FeScGe(1 0 0) in I4/mmm, film thickness 7.8 Å
functional: HSE06
remark: doubtful
E_vac − EF: 3.9 eV

MnLiF₄(0 1 0) in P2₁/c, film thickness 4.6 Å
functional: r²SCAN
CBM depth below vacuum: 5.2 eV

Ga₂PdY in Cmcm, tin replacing gallium, 1 in every 16 substituted
functional: r²SCAN
lattice constant a: 4.414 angstrom
b-axis lattice constant: 10.16 angstrom
c lattice constant: 6.623 angstrom
average distance from the dopant site to its 5 nearest neighbors: 2.733 angstrom
relative change in mean atomic volume: 1.280 %

Ag₂Au₃ in P4/m, neutral antisite silver on the gold sublattice (next to 8 Ag and 4 Au), supercell of 30 atoms, under gold-rich conditions
functional: HSE06
remark: doubtful: it includes the strain energy of another functional's geometry
formation energy: 0.2 eV

Ti₃Ta₅Si₈ in Cm
functional: PET-OMAD-S (machine-learned potential)
formation energy: -0.7 eV per atom

V₂TiC₂, (11-20) thin film, thickness ≈ 7 Å, indices referred to the ordered cell, Mo substituted for the outermost Ti
functional: r²SCAN
net magnetization: 0.2 μB/atom

InNiY in P31m, scandium replacing yttrium, 1 in every 9 substituted
functional: r²SCAN
lattice constant a: 7.423 angstrom
c lattice constant: 3.725 angstrom
average distance from the dopant site to its 11 nearest neighbors: 3.026 angstrom
relative change in mean atomic volume: -1.301 %

Mg2SiO4 in Fddd, (001) surface, 13.5 Å film
functional: HSE06
surface energy σ: 1.2 J/m2